First-principles data

Crystal	Symmetry	System	Method	Eg(G0W0) − Eg(HSE06) [eV]
monoclinic Na2K2TeO5	C2	start: HSE06	derived from G0W0 from HSE06	1.68
tetragonal Ba2O3	P4/mmm	-	derived from G0W0 from HSE06	1.09
orthorhombic CrO2H	Pmn21	start: HSE06	derived from spin-polarised G0W0 from HSE06	0.63
rhombohedral Sr4N2IBr	R-3m	-	derived from G0W0 from HSE06	0.54
trigonal Zn2SrAs2	P-3m1	start: HSE06	derived from G0W0 from HSE06	0.36
cubic TlPtKH6	F-43m	start: HSE06	derived from G0W0 from HSE06	1.28
rhombohedral TlK2H3S3	R3	start: HSE06	derived from G0W0 from HSE06	1.18
orthorhombic KIO	Cmcm	-	derived from G0W0 from HSE06	0.93
monoclinic In3O4F	C2/m	start: HSE06	derived from G0W0 from HSE06	0.66
ScAl4CON3	R3m	start: HSE06	derived from G0W0 from HSE06	0.68
K2Mg3SiP4	C222	-	derived from G0W0 from HSE06	0.65
tetragonal Ba7O12	I4mm	-	derived from G0W0 from HSE06	1.16